Calculated properties

tetragonal Al$_{10}$CuPtW$_{4}$ (No. 139)
functional: TPSS
N(E) within ~0.4 eV of E$_{F}$: 0.352 states/eV per atom

Ir2CoAl3 (P4/mmm), neutral Co-on-Ir antisite, 24-atom cell
functional: DFT-PBEsol
N(E) within ~0.4 eV of E$_{F}$: 0.320 states/eV per atom
spin polarisation of the electronic states near the Fermi level: 7.95 %
net spin magnetic moment per cell: 1.083 μB
maximum local spin moment: 0.330 μB

Nb3Ru4Cu (I4/mmm)
functional: DFT-PBEsol
N(E) within ~0.4 eV of E$_{F}$: 0.478 states/eV per atom

monoclinic CrMn$_{4}$O$_{8}$ (No. 12)
functional: DFT-r2SCAN
remark: not the ground state
N(E) within ~0.4 eV of E$_{F}$: 0.186 states/eV per atom
spin polarisation of the electronic states near the Fermi level: 13.37 %
maximum local spin moment: 4.241 μB

tetragonal Ga$_{6}$PtCuPd$_{8}$Ce$_{4}$ (No. 121)
functional: MS0
remark: doubtful: the cells may be in different spin or electronic states, so their differences needn't come from the stated change
N(E) within ~0.4 eV of E$_{F}$: 0.713 states/eV per atom
spin polarisation of the electronic states near the Fermi level: 35.15 %
maximum local spin moment: 0.838 μB

SrRhGe3 (I4mm), neutral Ge-on-Rh antisite, 25-atom cell
functional: optB86b-vdW
N(E) within ~0.4 eV of E$_{F}$: 0.343 states/eV per atom

orthorhombic MoTaHf$_{2}$Si$_{2}$ (No. 26), neutral vacant Ta site, 24-site supercell
functional: r²SCAN+SOC
N(E) within ~0.4 eV of E$_{F}$: 0.389 states/eV per atom

hexagonal Ti$_{3}$Se$_{4}$ (No. 176), Ag atom occupying a Ti lattice site, 1 of 12 replaced
functional: DFT-r2SCAN
remark: doubtful: the average over energy may be far from the value at the Fermi level itself, and can even change the other way
N(E) within ~0.4 eV of E$_{F}$: 0.638 states/eV per atom